Computed values

[r2SCAN+D3(BJ)] β-gallium(II) sulfide (P6_3/mmc, no. 194), atomically thin sheet, 1L (remark: doubtful): orientationally averaged effective hole mass (harmonic average) = 3.660 m0
[PBEsol] InGaS2 (R3m), sheet, 2 layers: orientationally averaged effective hole mass (harmonic average) = 3.974 m0